r²SCAN gives P-doped In2O3 (Ia-3, 9.5×10²⁰ cm⁻³, 3.12% of In sites substituted) (periodic array of neutral dopants, site beside 6 O, at the undoped r2SCAN lattice, site symmetry 2) (remark: not checked against measurements) an average first-shell distance around phosphorus of 1.999 Å, a length of the shortest bond to phosphorus of 1.556 Å, a d_max(P–NN) of 2.853 Å, a displacement of the P atom from its ideal lattice site of 0.47 Å, a mean nearest-neighbour distance at the substitution site in the pristine host of 2.189 Å and a mean lattice strain Δa/a on cell relaxation of 0.177 %.